Computed values

* Si-substituted γ-InSe (R3m, 3.12% Si on the In site, 5.3×10²⁰ cm⁻³), bulk layered crystal, periodic array of neutral dopants, site beside 3 Se and 1 In (in its layer's upper half, along z), at the undoped r2SCAN+rVV10 lattice, site symmetry 3m: r2SCAN on r2SCAN+rVV10 geometries (remark: the same calculation in HSE06 missed its lab check; another form is close in energy, and other methods may prefer it) optical effective mass change with SOC relative to the value without SOC (undoped host, rigid bands, equal electron count) 1 %
* GaP (F-43m) with Ge on 6.25% of the Ga sites (1.5×10²¹ cm⁻³), periodic array of neutral dopants, at the undoped r2SCAN lattice: r²SCAN (remark: the same calculation in HSE06 missed its lab check) optical effective mass change with SOC relative to the value without SOC (undoped host, rigid bands, equal electron count) 0.0 %
* GaP (F-43m) with Si on 6.25% of the Ga sites (1.5×10²¹ cm⁻³), periodic array of neutral dopants, at the undoped r2SCAN lattice: r²SCAN (remark: the same calculation in HSE06 missed its lab check) optical effective mass change with SOC relative to the value without SOC (undoped host, rigid bands, equal electron count) 0.0 %
* tin-doped AlP (F-43m) with a dopant concentration of 7.6×10²⁰ atoms/cm³ (3.12% of the aluminum replaced), periodic array of neutral dopants, at the undoped r2SCAN lattice: r²SCAN (remark: the same calculation in HSE06 missed its lab check) optical effective mass change with SOC relative to the value without SOC (undoped host, rigid bands, equal electron count) 0.0 %
* magnesium-doped InSb (F-43m) with a dopant concentration of 2.3×10²⁰ atoms/cm³ (1.56% of the indium replaced), periodic array of neutral dopants, at the undoped r2SCAN+rVV10 lattice: r²SCAN (remark: the same calculation in HSE06 missed its lab check) relative spin-orbit correction to the hole conductivity mass (host bands held rigid, equal hole density) 20 %
* silicon (space group Fd-3m) with a substitutional beryllium concentration of 1.5×10²¹ atoms/cm³ (3.12 at.%), periodic array of neutral dopants, at the undoped r2SCAN lattice: r²SCAN (remark: the same calculation in HSE06 missed its lab check) relative spin-orbit correction to the hole conductivity mass (host bands held rigid, equal hole density) 1 %
* wurtzite-phase CdS (P6_3mc) with an In concentration of 5.5×10²⁰ cm⁻³ (2.78% of the Cd sites), periodic array of neutral dopants, at the undoped r2SCAN+rVV10 lattice: r²SCAN (remark: the same calculation in HSE06 missed its lab check) optical effective mass change with SOC relative to the value without SOC (undoped host, rigid bands, equal electron count) 0.0 %